Computed values

PBEsol (partly with r²SCAN force constants) + T-matrix and Boltzmann transport gives the point defect Fe_Ga in ZnInGaO4 [R3m, No. 160] (ordered approximant, q = +1 defect with 4 unpaired e⁻, 1E20 defects/cc, free-carrier scattering not included) (remark: the same calculation in r2SCAN missed its lab check on dopants that give free carriers; the defect's scattering is probably a little low; leaves out scattering by the defect's spin or reorientation; the change in the bonds probably reaches beyond the atoms calculated; the real, disordered material conducts heat much less well) a mode-averaged phonon-defect scattering rate at 1.5 THz with only the interatomic force constants (IFCs) perturbed of 0.30 ns⁻¹.